formula & system & method & remark & E_vac(with adsorbate) − E_vac(without adsorbate) [eV] \\
\hline
OH/H-terminated Si(100)-(2×1) (one of each per dimer, all OH on the same side of the dimer row) & intact adsorbed TiBr4, at a coverage of 0.85/nm² & r2SCAN on r2SCAN+rVV10 geometries & the surface is metastable, as it has a lower form & 0.74 \\